First-principles data

Calculations on Al–Y co-doped polar o-phase HfO₂ (Pca2_1) with Al on 6.25% and Y on 6.25% of cation sites, compensated by vacancies on 3.12% of O sites (stress-free, one quasi-random Hf28Al2Y2O62 cell, uniform polarization reversal with oxygen crossing the cation planes, through Pbcm) with GGA-PBEsol (remark: not checked against measurements; the polar phase is strongly distorted) yield an activation barrier for ferroelectric switching of 157.3 meV per formula unit, a reaction energy of polarization switching, E_final − E_initial, without dopant rearrangement of 17.9 meV per formula unit and a half of the polarisation reversal 2P_s along the c-axis of 83.9 μC/cm2.
Calculations on wz-GaN:Mg,Zr with 25% Mg and 25% Zr as percentages of all cation sites (stress-free, one quasi-random Ga24Mg12Zr12N48 cell, lowest unconstrained path found for polarization reversal in 48 formula units) with HSE06 on r²SCAN+rVV10 geometries (remark: not checked against measurements) yield an activation barrier for ferroelectric switching of 67.2 meV per formula unit.
With GGA-PBEsol, we obtain for wz-GaN:Zn,Si with 12.5% Zn and 12.5% Si as percentages of all cation sites (stress-free, one quasi-random Ga36Zn6Si6N48 cell, lowest unconstrained path found for polarization reversal in 48 formula units) (remark: not checked against measurements) an activation barrier for ferroelectric switching of 97.3 meV per formula unit.
Calculations on polar Pca2₁ orthorhombic Hf₀.₅Zr₀.₅O₂ ((001) film at +1% biaxial strain, one quasi-random Hf16Zr16O64 cell, lowest unconstrained path found for polarization reversal in 32 formula units) with r²SCAN+rVV10 (remark: not checked against measurements; the path passes a structure below both polar states; the saddle is unconfirmed) yield an activation barrier for ferroelectric switching of 32.4 meV per formula unit.
Calculations on polar Pca2₁ ZrO₂ with cation-site fractions of 3.12% Ga and 3.12% Nb (stress-free, one quasi-random Zr30GaNbO64 cell, uniform polarization reversal through the tetragonal structure) with LDA (remark: not checked against measurements) yield an activation barrier for ferroelectric switching of 27.3 meV per formula unit, a reaction energy of polarization switching, E_final − E_initial, without dopant rearrangement of 0.2 meV per formula unit and a half of the polarisation reversal 2P_s along the c-axis of 54.6 μC/cm2.
Calculations on polar o-HfO₂ with 3.12% of the cations replaced by Sr and 1.56% of the O sites left vacant as compensation ((111) film at +1% biaxial strain, one quasi-random Hf31SrO63 cell, uniform polarization reversal through the tetragonal structure) with r²SCAN+rVV10 (remark: not checked against measurements; the tetragonal structure is distorted) yield an activation barrier for ferroelectric switching of 62.1 meV per formula unit, a reaction energy of polarization switching, E_final − E_initial, without dopant rearrangement of 25.4 meV per formula unit, a half of the polarisation reversal 2P_s along the c-axis of 47.0 μC/cm2 and a Ps along the film normal of 27.0 μC/cm2.
With r²SCAN+rVV10, we obtain for wurtzite AlN with La on 8.33% of the cation sites ((0001) film at -3% biaxial strain, one quasi-random Al44La4N48 cell, uniform polarization reversal through the layered hexagonal structure) (remark: not checked against measurements) an activation barrier for ferroelectric switching of 581.7 meV per formula unit, a reaction energy of polarization switching, E_final − E_initial, without dopant rearrangement of 0.3 meV per formula unit and a half of the polarisation reversal 2P_s along the c-axis of 141.9 μC/cm2.
With r²SCAN, we obtain for wurtzite AlN containing 8.33 at.% gadolinium relative to total cations (stress-free, one quasi-random Al44Gd4N48 cell, uniform polarization reversal through the layered hexagonal structure) (remark: not checked against measurements) an activation barrier for ferroelectric switching of 243.8 meV per formula unit and a reaction energy of polarization switching, E_final − E_initial, without dopant rearrangement of 0.8 meV per formula unit.
Calculations on polar o-Hf₀.₅Zr₀.₅O₂ with 6.25% of the cations replaced by La and 1.56% of the O sites left vacant as compensation ((001) film at +2% biaxial strain, one quasi-random Hf15Zr15La2O63 cell, uniform polarization reversal through the tetragonal structure) with r²SCAN+rVV10 (remark: not checked against measurements; the tetragonal structure is no minimum here, so the path may pass by others) yield an activation barrier for ferroelectric switching of 56.9 meV per formula unit, a reaction energy of polarization switching, E_final − E_initial, without dopant rearrangement of 37.5 meV per formula unit and a half of the polarisation reversal 2P_s along the c-axis of 39.5 μC/cm2.
Calculations on wz-GaN:Ca,Zr with 4.17% Ca and 4.17% Zr as percentages of all cation sites (stress-free, one quasi-random Ga44Ca2Zr2N48 cell, lowest unconstrained path found for polarization reversal in 48 formula units) with r²SCAN+rVV10 (remark: not checked against measurements) yield an activation barrier for ferroelectric switching of 107.2 meV per formula unit.
With r²SCAN, we obtain for polar Pca2₁ HfO₂ with cation-site fractions of 3.12% Y and 3.12% Nb (stress-free, one quasi-random Hf30YNbO64 cell, uniform polarization reversal through the tetragonal structure) (remark: not checked against measurements) an activation barrier for ferroelectric switching of 73.4 meV per formula unit, a reaction energy of polarization switching, E_final − E_initial, without dopant rearrangement of -1.6 meV per formula unit and a half of the polarisation reversal 2P_s along the c-axis of 51.7 μC/cm2.
Calculations on polar orthorhombic (Pca21) ZrO2 with Ge on 12.5% of the cation sites, with the dopants clustered on neighbouring sites (stress-free, Zr28Ge4O64 cell, uniform polarization reversal through the tetragonal structure) with r²SCAN+rVV10 (remark: not checked against measurements) yield an activation barrier for ferroelectric switching of 24.5 meV per formula unit, a reaction energy of polarization switching, E_final − E_initial, without dopant rearrangement of -0.1 meV per formula unit and a half of the polarisation reversal 2P_s along the c-axis of 36.8 μC/cm2.
With r²SCAN, we obtain for polar Pca2₁ HfO₂ with cation-site fractions of 12.5% Y and 12.5% Ta (stress-free, one quasi-random Hf24Y4Ta4O64 cell, uniform polarization reversal with oxygen crossing the cation planes, through Pbcm) (remark: not checked against measurements) an activation barrier for ferroelectric switching of 161.1 meV per formula unit, a reaction energy of polarization switching, E_final − E_initial, without dopant rearrangement of 0.3 meV per formula unit and a half of the polarisation reversal 2P_s along the c-axis of 69.6 μC/cm2.
With r²SCAN, we obtain for polar orthorhombic (Pca21) HfO₂ with Al on 6.25% of the cation sites and F on 3.12% of the anion sites (stress-free, one quasi-random Hf30Al2O62F2 cell, uniform polarization reversal through the tetragonal structure) (remark: not checked against measurements; the tetragonal structure is distorted) an activation barrier for ferroelectric switching of 68.2 meV per formula unit, a reaction energy of polarization switching, E_final − E_initial, without dopant rearrangement of 25.4 meV per formula unit and a half of the polarisation reversal 2P_s along the c-axis of 44.6 μC/cm2.
Calculations on polar orthorhombic (Pca21) HfO2 with Y on 3.12% of the cation sites, Gd on 3.12% of the cation sites and compensating vacancies on 1.56% of the O sites (stress-free, one quasi-random Hf30YGdO63 cell, lowest unconstrained path found for polarization reversal in 32 formula units) with r²SCAN+rVV10 (remark: not checked against measurements) yield an activation barrier for ferroelectric switching of 51.2 meV per formula unit.
Calculations on polar o-ZrO₂ with 9.38% of the cations replaced by Mg and 4.69% of the O sites left vacant as compensation (stress-free, one quasi-random Zr29Mg3O61 cell, lowest unconstrained path found for polarization reversal in 32 formula units) with HSE06 on r²SCAN+rVV10 geometries (remark: not checked against measurements; a more distorted form of the stress-free polar phase is lower; its saddle is one of uniform reversal) yield an activation barrier for ferroelectric switching of 14.2 meV per formula unit.
Calculations on wurtzite GaN containing 29.2 at.% scandium relative to total cations (stress-free, one quasi-random Ga34Sc14N48 cell, lowest unconstrained path found for polarization reversal in 48 formula units) with LDA (remark: not checked against measurements) yield an activation barrier for ferroelectric switching of 87.3 meV per formula unit.
With LDA, we obtain for polar Pca2₁ HfO₂ with cation-site fractions of 6.25% La and 3.12% Mo (stress-free, one quasi-random Hf29La2MoO64 cell, uniform polarization reversal through the tetragonal structure) (remark: not checked against measurements) an activation barrier for ferroelectric switching of 46.0 meV per formula unit, a reaction energy of polarization switching, E_final − E_initial, without dopant rearrangement of -11.1 meV per formula unit and a half of the polarisation reversal 2P_s along the c-axis of 54.4 μC/cm2.
With r²SCAN+rVV10, we obtain for wz-GaN:Zn,Ta with 4.17% Zn and 2.08% Ta as percentages of all cation sites (stress-free, one quasi-random Ga45Zn2TaN48 cell, uniform polarization reversal through the layered hexagonal structure) (remark: not checked against measurements) an activation barrier for ferroelectric switching of 443.6 meV per formula unit, a reaction energy of polarization switching, E_final − E_initial, without dopant rearrangement of 0.7 meV per formula unit and a half of the polarisation reversal 2P_s along the c-axis of 133.1 μC/cm2.
Calculations on polar o-ZrO₂ with 3.12% of the cations replaced by Ca and 1.56% of the O sites left vacant as compensation ((001) film at -3% biaxial strain, one quasi-random Zr31CaO63 cell, uniform polarization reversal with oxygen crossing the cation planes, through Pbcm) with r²SCAN+rVV10 (remark: not checked against measurements) yield an activation barrier for ferroelectric switching of 101.9 meV per formula unit, a reaction energy of polarization switching, E_final − E_initial, without dopant rearrangement of -0.1 meV per formula unit and a half of the polarisation reversal 2P_s along the c-axis of 63.2 μC/cm2.
With r²SCAN+rVV10, we obtain for polar Pca2₁ orthorhombic HfO₂ ((001) film at -2% biaxial strain, uniform polarization reversal with oxygen crossing the cation planes, through Pbcm) (remark: not checked against measurements) an activation barrier for ferroelectric switching of 164.6 meV per formula unit and a half of the polarisation reversal 2P_s along the c-axis of 66.7 μC/cm2.
With r²SCAN, we obtain for polar Pca2₁ Hf₀.₅Zr₀.₅O₂ with cation-site fractions of 6.25% Y and 6.25% Ta (stress-free, one quasi-random Hf14Zr14Y2Ta2O64 cell, uniform polarization reversal through the tetragonal structure) (remark: not checked against measurements) an activation barrier for ferroelectric switching of 51.5 meV per formula unit, a reaction energy of polarization switching, E_final − E_initial, without dopant rearrangement of -4.1 meV per formula unit and a half of the polarisation reversal 2P_s along the c-axis of 51.0 μC/cm2.
With LDA, we obtain for Hf₀.₅Zr₀.₅O₂:Si (Pca2₁, Si on 6.25% of cation sites) ((111) film at -2% biaxial strain, one quasi-random Hf15Zr15Si2O64 cell, uniform polarization reversal with the polar and spacer layers swapping roles) (remark: not checked against measurements) an activation barrier for ferroelectric switching of 12.9 meV per formula unit, a reaction energy of polarization switching, E_final − E_initial, without dopant rearrangement of -0.5 meV per formula unit and a half of the polarisation reversal 2P_s along the c-axis of 45.7 μC/cm2.
With LDA, we obtain for wurtzite ZnO containing 33.3 at.% beryllium relative to total cations (stress-free, one quasi-random Zn32Be16O48 cell, uniform polarization reversal through the layered hexagonal structure) (remark: not checked against measurements) an activation barrier for ferroelectric switching of 222.8 meV per formula unit, a reaction energy of polarization switching, E_final − E_initial, without dopant rearrangement of -1.0 meV per formula unit and a half of the polarisation reversal 2P_s along the c-axis of 98.9 μC/cm2.